| Crystal | Case | Theory | Remark | Pair binding energy for n-type limit, EF = Ec (energy released on pairing) [eV] |
|---|---|---|---|---|
| monoclinic HfO2 | Si-Cu pair (Si(Hf)–Cu(i)) | DFT-HSE06 | some electrons of Si_Hf(-2) may be the host's own | 0.53 |